{"formula": "hexagonal GaN", "case": "Fᵢ-Si_Ga complex, charge 0, Cs symmetry, atom: the defect's F, with 1 Si, 2 Ga and 6 N as neighbours", "xc": "r²SCAN", "remark": "further local modes may be missing", "on-site force constant along the stiffest axis (all other atoms fixed) [eV/Å²]": 18.5, "second-largest eigenvalue of the single-atom Hessian (all other atoms frozen) [eV/Å²]": 16.4, "smallest eigenvalue of the on-site force-constant matrix with all other atoms held fixed [eV/Å²]": 13.5}